Computed values

When Sc substituting for Ta (next to 8 Ta) in Ta7Mo5 [Cmmm] (1 in 14) is calculated with r²SCAN, the lattice constant a is 6.519 Å, the lattice constant b is 19.49 Å, the lattice constant c is 3.217 Å, the mean distance from the doped site to its 8 nearest neighbours is 2.887 Å and the change in volume per atom is 0.781 %.
We ran HSE06 on a neutral gallium antisite on the aluminum site (GaAl) in Hf₂Ga₂Al [Fdd2, orthorhombic] (30-atom simulation cell, with respect to the elemental phases) (remark: doubtful: it includes the strain energy of another functional's geometry) and found that its defect formation energy is 0.02 eV.